Computed values

[Boltzmann equation in the hybrid HSE06] CuInSeS in I2₁2₁2₁, orthorhombic: κ_C/(κ_P + κ_C) at room temperature (phonon BTE, HSE06) = 1.92 %, ratio of the largest to the smallest principal lattice thermal conductivity at room temperature calculated with the HSE06 hybrid functional = 1.06, lowest principal lattice thermal conductivity κ_lat at room temperature with the HSE06 hybrid functional = 5.46 W/(m K), average frequency-normalised phonon broadening at room temperature at the HSE06 level = 2.9 %, average lattice thermal conductivity at room temperature from the Boltzmann transport equation (HSE06) = 5.59 W/(m K)
[Boltzmann equation in the hybrid HSE06] α-Ga4GeO8 in C2/m: κ_C/(κ_P + κ_C) at room temperature (phonon BTE, HSE06) = 2.58 %, max/min LTC anisotropy at room temperature (DFT-HSE06 + BTE) = 2.41, min. principal κ_L (300 K, BTE, HSE06) = 9.18 W/(m K), average phonon linewidth-to-frequency ratio at room temperature from the Boltzmann transport equation with HSE06 = 1.46 %, average lattice thermal conductivity at room temperature (HSE06) = 14.9 W/(m K)